DFT results

| Crystal | Theory | Remark | Result |
|---|---|---|---|
| Lu/ZnSe(001) | r²SCAN with HSE06 band edges | this method failed a lab check: a barrier's change between two contacts on one III–V crystal; this method failed a lab check: a barrier's change between two nitrides or other such compounds on Si or Ge | Ec − EF at the interface 0.664 eV; EF − Ev at the interface 1.63 eV |
| cubic CdS(100)/tetragonal Ba2OTe(001) interface | r²SCAN+rVV10 with HSE06 band edges | - | band offset VBM(CdS) − VBM(Ba2OTe) -0.430 eV; band offset CBM(CdS) − CBM(Ba2OTe) -0.736 eV |